Calculated properties

formula, space group, theory, result
CaMnTeSO8, P3m1, PET-OMat-S (machine-learned potential), lowest optical phonon at the zone centre (negative if imaginary) -155.7 cm⁻¹
AgSc2CSn, P4/mmm, PBEsol, lowest optical phonon at the zone centre (negative if imaginary) 53.42 cm⁻¹
C₄H₁₂F₄O₂Te₂Sn₂, No. 2, rVV10, lowest optical phonon at the zone centre (negative if imaginary) 45.10 cm⁻¹
TlLiKSb, No. 160, PBEsol, lowest optical phonon at the zone centre (negative if imaginary) 74.76 cm⁻¹
Al₄PtRu₃, No. 166, PET-OMat-S (machine-learned potential), lowest optical phonon at the zone centre (negative if imaginary) 123.2 cm⁻¹
HgK₂Cl₄, No. 12, PBEsol, lowest optical phonon at the zone centre (negative if imaginary) 31.96 cm⁻¹; mean electronic relative permittivity 3.155; long-wavelength refractive index (mean over directions) 1.776
Al₄AsSb₃, No. 121, PET-OMat-S (machine-learned potential), lowest optical phonon at the zone centre (negative if imaginary) 69.79 cm⁻¹
HfMnAuRh, F-43m, SOGGA11, lowest optical phonon at the zone centre (negative if imaginary) 54.47 cm⁻¹
Ga₄CdP₄Se, No. 160, PET-OMAD-S (machine-learned potential), lowest optical phonon at the zone centre (negative if imaginary) 37.01 cm⁻¹
Al₅PtMoNb, No. 25, HSE06, lowest optical phonon at the zone centre (negative if imaginary) 105.8 cm⁻¹
SnLa₂BaO₆, No. 148, MACE-MPA-0 (machine-learned potential), lowest optical phonon at the zone centre (negative if imaginary) 78.86 cm⁻¹
TiNAt, Pmmn, vdW-DF2, lowest optical phonon at the zone centre (negative if imaginary) 36.13 cm⁻¹